Computed values

r2SCAN on r2SCAN+rVV10 geometries gives the reaction Si-O + HCl → Si-Cl + H-O of one molecule with one Si-O bond in amorphous SiO₂ network (a single typical 1.61 Å bond between the attacked Si (bound to 4 O) and the leaving O (bound to 2 Si, bond angle 158°)) (remark: barely checked against measurements; a learned potential made the glass; probably about 0.2 eV too low, to judge by coupled cluster on molecules) an ETS (vs. free gas + empty glass) of 1.77 eV and an activation barrier ΔE‡ referenced to the molecule's most stable precursor state at the bond of 1.48 eV.
r2SCAN+rVV10 gives the reaction RuO4 → RuO3* + O* on (2×2) oxygen-covered Ru(0001) surface (¼ ML in threefold hcp sites) (in-plane cell area 1.01 nm²) (remark: this method missed its lab check on barriers) a TS energy relative to separated reactants of -3.51 eV.
optB88-vdW//r2SCAN+rVV10 gives the reaction [C6H4N3]* + Ru(tmm)(CO)3 → [C6H4N3]Ru(tmm)(CO)2* + CO (Ru(tmm)(CO)3 = tricarbonyl(trimethylenemethane)ruthenium) at a full inhibitor layer of benzotriazole (bound by benzotriazole + NH2* → C6H4N3* + NH3; 3.4 per nm²) on amorphous Si₃N₄ with surface densities of 4.3 NH₂ and 4.3 NH per nm² (in-plane cell area 1.16 nm²) (remark: not checked against measurements; from a constrained structure, not a true saddle; its edge-sharing tetrahedra may be unusually reactive; one patch of a glass that a learned potential made; the slab has a lower form) a TS energy relative to separated reactants of 3.15 eV and an activation barrier from the adsorbed state of 3.94 eV.
optB88-vdW//r2SCAN+rVV10 predicts that the reaction [C2H5O]* + Ru(tmm)(CO)3 → [C2H5O]Ru(tmm)(CO)2* + CO (Ru(tmm)(CO)3 = tricarbonyl(trimethylenemethane)ruthenium) at a full inhibitor layer of ethanol (bound by EtOH + OH* → C2H5O* + H2O; 5.9 per nm²), less one molecule per cell, on amorphous HfO₂ surface with an OH density of 6.7 nm⁻² (in-plane cell area 1.19 nm²) (remark: not checked against measurements; a higher saddle may lie on the way; from a constrained structure, not a true saddle; one patch of a glass that a learned potential made; the constraint may raise the top) has a TS energy relative to separated reactants of 2.49 eV and an activation barrier from the adsorbed state of 3.30 eV.
r2SCAN+rVV10 predicts that the reaction MoO2Cl2 → MoO2Cl* + Cl* at a full inhibitor layer of 1-hexyne (bound by BuCCH → C6H9* + ½ H2; 5.9 per nm²), less one molecule per cell, on pristine Mo(110) (in-plane cell area 1.54 nm²) (remark: not checked against measurements; from a constrained structure, not a true saddle; the top may be a constrained point on the way into the layer) has a TS energy relative to separated reactants of -0.10 eV.
rev-vdW-DF2//r2SCAN+rVV10 gives the reaction [C4H7O]* + Hf(OtBu)4 → OtBu* + [C4H7O]Hf(OtBu)3* (Hf(OtBu)4 = tetrakis(tert-butoxo)hafnium) at a full inhibitor layer of butanal (bound by butanal → C4H7O* + ½ H2; 4.0 per nm²), less one molecule per cell, on bare W(110) (1.48 nm² cell) (remark: not checked against measurements; from a constrained structure, not a true saddle) a TS energy relative to separated reactants of 2.36 eV and an activation barrier from the adsorbed state of 3.32 eV.
HSE06-D3(BJ)//r2SCAN+rVV10 gives the reaction [C5H7O2]* + Mo(CO)6 → [C5H7O2]Mo(CO)5* + CO at a full inhibitor layer of acetylacetone (enol) (bound by Hacac + OH* → C5H7O2* + H2O; 3.6 per nm²), less one molecule per cell, on amorphous Al₂O₃ surface with an OH density of 7.2 nm⁻² (in-plane cell area 1.11 nm²) (remark: not checked against measurements; one patch of a glass that a learned potential made; the slab has a lower form) a TS energy relative to separated reactants of 0.76 eV, an activation barrier from the adsorbed state of 1.29 eV, a reaction energy from the separated reactants to the adsorbed products of 0.27 eV and a reaction energy from the separated reactants to the separated products of 0.39 eV.
r2SCAN+rVV10 predicts that the reaction WCl5 → WCl4* + Cl* at a full inhibitor layer of bis(dimethylamino)dimethylsilane (bound by SiMe2(NMe2)2 → SiC4H12N* + C2H6N*; 1.1 per nm²), less one molecule per cell, on clean TiN (100) facet (in-plane cell area 1.78 nm²) (remark: not checked against measurements; its electronic state is in doubt) has a TS energy relative to separated reactants of -5.16 eV, an activation barrier from the adsorbed state of 0.93 eV, an ETS(inhibited) − ETS(uninhibited), each at its best site of -0.27 eV and a reaction energy from the separated reactants to the adsorbed products of -6.11 eV.
rev-vdW-DF2//r2SCAN+rVV10 gives the reaction [C6H6N]* + MoCl5 → Cl* + [C6H6N]MoCl4* at a full inhibitor layer of aniline (bound by aniline + OH* → C6H6N* + H2O; 2.3 per nm²) on hydroxylated monoclinic ZrO2(-111), with 4.5 bridging OH per nm² (1.33 nm² cell) (remark: not checked against measurements; from a constrained structure, not a true saddle) a TS energy relative to separated reactants of -0.97 eV and an activation barrier from the adsorbed state of 0.53 eV.
r2SCAN+rVV10 predicts that the reaction HfCp(NMe2)3 → C11H22HfN3* + H* (by C-H scission; HfCp(NMe2)3 = (cyclopentadienyl)tris(dimethylamido)hafnium) at a full inhibitor layer of 1-hexyne (bound by BuCCH → C6H9* + ½ H2; 6.1 per nm²), less one molecule per cell, on pristine Cu(111) (in-plane cell area 1.48 nm²) (remark: not checked against measurements; a surface atom is drawn up, over an unknown barrier; from a constrained structure, not a true saddle) has a TS energy relative to separated reactants of 2.72 eV, an activation barrier from the adsorbed state of 3.38 eV and an ETS(inhibited) − ETS(uninhibited), each at its best site of 3.36 eV.
optB88-vdW//r2SCAN+rVV10 predicts that the reaction Ru(EtCp)2 → Ru(EtCp)* + EtCp* (Ru(EtCp)2 = bis(ethylcyclopentadienyl)ruthenium) at a full inhibitor layer of butanethiol (bound by BuSH → C4H9S* + ½ H2; 6.1 per nm²) on pristine Co(0001) (in-plane cell area 1.47 nm²) (remark: not checked against measurements; a surface atom is drawn up, over an unknown barrier; the top may be a constrained point on the way into the layer) has a TS energy relative to separated reactants of 4.07 eV and an ETS(inhibited) − ETS(uninhibited), each at its best site of 4.52 eV.
r2SCAN+rVV10 gives the reaction Si-H* + Hf(NMe2)4 → Si-Hf(NMe2)3* + HNMe2 (Hf(NMe2)4 = tetrakis(dimethylamido)hafnium) at a full inhibitor layer of butylphosphonic acid (bound by BuPO3H2 + H* → PC4H10O3* + H2; 5.1 per nm²), less one molecule per cell, on Si(100)-(2×1), with one H on each dimer atom (1.18 nm² cell) (remark: not checked against measurements; a structure isn't fully relaxed; a surface atom is drawn up, over an unknown barrier; from a constrained structure, not a true saddle; its electronic state is in doubt; other bonds change too) a TS energy relative to separated reactants of 6.51 eV and an activation barrier from the adsorbed state of 7.18 eV.
optB88-vdW//r2SCAN+rVV10 gives the reaction HfCp(NMe2)3 → Hf(C5H5)(NMe2)2* + NMe2* (HfCp(NMe2)3 = (cyclopentadienyl)tris(dimethylamido)hafnium) on amorphous TiO2 with 4.1 OH per nm² (1.46 nm² cell) (remark: r2SCAN+rVV10 missed its lab check on barriers; a higher saddle may lie on the way; one patch of a glass that a learned potential made) a TS energy relative to separated reactants of -1.78 eV.
rev-vdW-DF2 on r2SCAN+rVV10 geometries predicts that the reaction Si-F + HCl → Si-Cl + HF of one molecule with one Si-F bond in amorphous fluorinated silicon oxide (SiOF) with 7 at.% fluorine (simulation cell Si₃₆F₈O₆₈) (attack at a single representative 1.58 Å bond, on a four-coordinate Si with F at 1.58 Å and O at 1.60, 1.60 and 1.62 Å, departing F bound to 1 Si) (remark: barely checked against measurements; the glass is a bond-switching model; probably about 0.2 eV too low, to judge by coupled cluster on molecules) has an ETS (vs. free gas + empty glass) of 1.53 eV and an activation barrier ΔE‡ referenced to the molecule's most stable precursor state at the bond of 1.94 eV.